According to PET-OMat-S (machine-learned potential), Ag2CdGeTe3S in P1 has a VRH shear modulus G of 13.03 GPa, an E$_{Hill}$ of 35.21 GPa, a frequency of the highest optical mode at Γ in the computed cell of 300.6 cm⁻¹, an excess enthalpy over a mechanical mixture of I$\bar{4}$ Ag$_{2}$CdGeTe$_{4}$ and I$\bar{4}$ Ag$_{2}$CdGeS$_{4}$ of 15.22 meV/atom, a Poisson's ratio (Hill) of 0.351 and a longitudinal sound velocity v$_{l}$ (polycrystalline) of 3.202 km/s. At the r2SCAN level, an In-for-Zn substitution (In$_{\mathrm{Zn}}$) in Mg$_{5}$ZnO$_{6}$ in P$\bar{3}$m1 (on 1 of 4 sublattice sites) shows an a-axis length of 3.003 Å, a length of lattice vector c of 14.77 Å, an average nearest-neighbor distance at the 6-coordinate dopant site of 2.226 Å and a volume change per atom of 2.617 %. According to HSE06, a neutral Ti vacancy defect (Vac$_{\mathrm{Ti}}$) in Ti$_{3}$Pd$_{4}$ in R$\bar{3}$ (simulation box of 28 atoms) has an average DOS within approximately ±0.4 eV of the Fermi level of 0.635 states/eV per atom. According to HSE06, a (010) slab of NbW$_{3}$Mo in Fmm2 (slab thickness = 6.7 Å) has an average DOS within approximately ±0.2 eV of the Fermi level of 0.752 states/eV per atom. According to r2SCAN, the (0001) surface of Pt2In3 in P-3m1 (11.1 Å film) has a mean NN distance of 2.762 Å, a slab thickness between the outermost nuclei of 9.469 Å and a smallest interatomic separation of 2.711 Å. At the SevenNet-l3i5 (machine-learned potential) level, a neutral Ru vacancy (next to 4 Pt and 8 Ru) in Ru5Pt3 in Cmm2 (32-atom cell, Ru-rich) shows a defect formation enthalpy ΔH$_{f}$ of 1.02 eV. According to rMS-RPBEl, a neutral As vacancy defect (Vac$_{\mathrm{As}}$) in InGa$_{2}$N$_{2}$As in P3m1 (24-atom supercell, referenced to the pure elements) (remark: doubtful: the cell isn't fully relaxed) has a defect formation enthalpy ΔH$_{f}$ of 1.40 eV. At the PET-OMat-S (machine-learned potential) level, EuHgPb in P6$_{3}$mc shows an atomic volume of 30.2 Å3/atom. At the HSE06 level, CuAg6Pd5Sn4 in Fmm2 (remark: doubtful: it includes the strain energy of another functional's geometry) shows an excess enthalpy over a mechanical mixture of Pmm2 Cu$_{3}$Ag$_{3}$Sn$_{2}$ and Pmm2 Ag$_{3}$Pd$_{3}$Sn$_{2}$ of -17.30 meV/atom. According to r²SCAN+rVV10, an In-for-Zn substitution (In$_{\mathrm{Zn}}$) in Ca$_{3}$ZnO in R$\bar{3}$m (on 1 of 7 sublattice sites) has an average DOS within approximately ±0.4 eV of the Fermi level of 0.533 states/eV per atom. At the PET-OMat-S (machine-learned potential) level, Pd$_{3}$Ni$_{7}$ in P$\bar{6}$m2 shows a formation enthalpy of 0.10 eV atom⁻¹. According to r²SCAN+D3(BJ), Pt$_{2}$SeS$_{3}$ in P$\bar{3}$m1 has an excess enthalpy over a mechanical mixture of P$\bar{3}$m1 PtSe$_{2}$ and P$\bar{3}$m1 PtS$_{2}$ of 2.962 meV/atom. According to PBEsol, a neutral I vacancy defect (Vac$_{\mathrm{I}}$) in a sheet of BaPbI (simulation box of 24 atoms) (remark: doubtful: the moment doesn't fit the electron count, so bands are partly filled on this k-mesh) has a net magnetic moment of the simulation cell (spin only) of 0.500 μB and a largest single-site spin moment (m$_{max}$) of 0.022 μB. According to r²SCAN+SOC, the (110) surface of GaGe2Sb in I-42d (4.2 Å film) has an ionization energy of 4.82 eV. At the revTPSS level, a Sn-for-Ga substitution (Sn$_{\mathrm{Ga}}$) (site 2 of 4) in InGa$_{4}$AlP$_{6}$ in Pmm2 (on 1 of 8 sublattice sites) (remark: doubtful: it includes the strain energy of another functional's geometry) shows a substitutional energy of 1.70 eV. At the r2SCAN level, NbPtPd$_{4}$ in Cmmm shows an atomic volume of 15.3 Å3/atom.